DFT results

1. InGaV2O6 [P-6m2]: r2SCAN+U computed band-gap energy 1.4 eV
2. SrCaFeNbO6 [C2/c]: r²SCAN computed band-gap energy 0.8 eV
3. NiCO$_{3}$·5H$_{2}$O [P1]: HSE06 computed band-gap energy 5.8 eV
4. MoH$_{2}$F$_{8}$ [P2$_{1}$]: HSE06 computed band-gap energy 5.4 eV
5. MoMnRh6 [P-6m2]: r2SCAN+rVV10 computed band-gap energy 0.0 eV
6. La$_{3}$MoAs$_{5}$ [P6$_{3}$/m]: r²SCAN computed band-gap energy 0.0 eV
7. Mg$_{2}$TaO$_{4}$ [Cm], nonmagnetic calculation: r²SCAN computed band-gap energy 0.6 eV
8. Mg2GeO4 [Fd-3m]: r²SCAN computed band-gap energy 4.1 eV [experimental value: Mg2GeO4 (spinel, Fd-3m): optical gap 5.1 eV (film, spectroscopic ellipsometry)]
9. O3-type NaCrS2 [R-3m]: HSE06 computed band-gap energy 2.4 eV
10. ZrTiVO$_{6}$ [Ama2]: r2SCAN+U computed band-gap energy 1.2 eV
11. GeB$_{2}$Se$_{5}$ [Cmcm]: r2SCAN+rVV10 computed band-gap energy 0.5 eV
12. GeRu$_{2}$O$_{7}$ [P2$_{1}$/c]: r2SCAN+rVV10 computed band-gap energy 0.1 eV
13. Na$_{4}$Mn$_{2}$Sc$_{3}$RhO$_{10}$ [P3m1]: HSE06 computed band-gap energy 2.8 eV
14. Ta$_{2}$O$_{5}$ [I4$_{1}$/amd]: HSE06 computed band-gap energy 3.8 eV [experimental value: Ta2O5 (phase not stated): band gap 3.9 eV]
15. NbOBr$_{2}$F [Imm2]: HSE06 computed band-gap energy 2.4 eV
16. In$_{4}$SnTe$_{3}$ [I4/mcm]: r2SCAN+rVV10 computed band-gap energy 0.0 eV